DFT results

## adsorption system of WCl5 on hydroxylated HfO2(-111) (monoclinic phase), 2.3 terminal and 2.3 bridging OH nm^-2, not dissociated, surface concentration 0.76E14 cm-2
r2SCAN+rVV10 results
remark: at best metastable, as a reacted form is lower in r2SCAN+rVV10; a bond of the surface opens
shortest bond length between an Cl atom of the adsorbate and an Hf atom of the surface: 2.68 Å
shortest bond length between an W atom of the adsorbate and an O atom of the surface: 1.78 Å
minimum H-bond length, surface O-H···Cl (H···acceptor distance): 2.10 Å
largest Δd(W-Cl) on adsorption: 0.356 Å